Simulation summary

Crystal, Space group, Case, Functional, Remark, Result
NdH3O3, "P6_3/m, hexagonal", -, r²SCAN, -, density of states within about 0.4 eV of the Fermi level 0.398 states/eV per atom; spin polarisation near the Fermi level 100 %; largest spin moment on one atom 2.950 μB
Heusler MnCo2Ge, -, "platinum on the germanium site, 1 in every 8 substituted", r²SCAN, -, density of states within about 0.4 eV of the Fermi level 0.463 states/eV per atom; spin polarisation near the Fermi level 24.75 %; net spin moment of the cell 42.56 μB; largest spin moment on one atom 3.338 μB
fluorite-type PtSn2, Fm-3m, "V substituting for Pt, 1 in 8", revTPSS, -, density of states within about 0.4 eV of the Fermi level 0.383 states/eV per atom; spin polarisation near the Fermi level 8.13 %; net spin moment of the cell 2.251 μB; largest spin moment on one atom 1.754 μB
La8Ir3PdAu4 intermetallic, "R-3m, rhombohedral", "neutral palladium-on-gold antisite defect (site 1 of 2), periodic cell with 32 atoms", MS-B86bl, -, density of states within about 0.4 eV of the Fermi level 0.554 states/eV per atom
IrRh6Zn intermetallic, "P4/mmm, tetragonal", "copper on the rhodium site (next to 4 Ir and 8 Rh), 1 in every 24 substituted", PBEsol, -, density of states within about 0.4 eV of the Fermi level 1.004 states/eV per atom
TiTaAl4, I-4m2, "neutral Al vacancy (next to 8 Al and 4 Ta), 24-atom cell", TM, -, density of states within about 0.4 eV of the Fermi level 0.481 states/eV per atom
MgZnSn intermetallic, "Cmc2_1, orthorhombic", "lithium on the zinc site, 1 in every 8 substituted", r²SCAN+SOC, -, density of states within about 0.4 eV of the Fermi level 0.205 states/eV per atom
SrZn2Al6 intermetallic, "P4/mmm, tetragonal", -, HSE06, doubtful, density of states within about 0.4 eV of the Fermi level 0.346 states/eV per atom
β-RhBi2, -, "neutral oxygen interstitial, periodic cell with 24 atoms", v2-sregTM, -, density of states within about 0.4 eV of the Fermi level 0.409 states/eV per atom
epsilon-Ti2N, "P4_2/mnm, tetragonal", -, PBEsol, -, density of states within about 0.4 eV of the Fermi level 0.507 states/eV per atom
iron cobalt arsenide FeCoAs, "P31m, trigonal", -, PBEsol, -, density of states within about 0.4 eV of the Fermi level 0.818 states/eV per atom; spin polarisation near the Fermi level -59.81 %; largest spin moment on one atom 1.985 μB
Pt5Cu4 intermetallic, "P1, triclinic", "gold on the copper site (site 1 of 4), 1 in every 16 substituted", WC, -, density of states within about 0.4 eV of the Fermi level 0.831 states/eV per atom
Ni5Al3, Cmmm, "Pd substituting for Ni (next to 6 Al and 6 Ni), 1 in 20", PBEsol, -, density of states within about 0.4 eV of the Fermi level 0.446 states/eV per atom
Pd5Au6 intermetallic, "C2/m, monoclinic", -, HSE06, -, density of states within about 0.4 eV of the Fermi level 0.400 states/eV per atom
zirconium tin sulfide Zr4SnS8, "R-3m, rhombohedral", "neutral sulfur interstitial, periodic cell with 26 atoms", MS1, -, density of states within about 0.4 eV of the Fermi level 0.379 states/eV per atom
Cu2GeS3, "Imm2, orthorhombic", -, HSEsol, -, density of states within about 0.4 eV of the Fermi level 0.011 states/eV per atom